DFT results

half-Heusler HfNiSn by the study of doping limits (r2SCAN+rVV10, against HSE06's band edges) → p-type doping limit above the valence-band top -0.64 eV, n-type doping limit below the conduction-band bottom -1.00 eV
tetragonal ordered Ge0.6Si0.4 in P41212 by the study of doping limits (r2SCAN+rVV10, against HSE06's band edges) → p-type doping limit above the valence-band top -0.61 eV, n-type doping limit below the conduction-band bottom -0.40 eV, higher doping limit -0.40 eV
rhombohedral BaSrTi2O6 in R3m by the study of doping limits (r2SCAN, against HSE06's band edges) → p-type doping limit above the valence-band top 1.04 eV, n-type doping limit below the conduction-band bottom -0.79 eV
orthorhombic ordered Mg0.25Cd0.75S in Pmn21 by the study of doping limits (r2SCAN+rVV10, against HSE06's band edges) → p-type doping limit above the valence-band top 0.13 eV, n-type doping limit below the conduction-band bottom -0.51 eV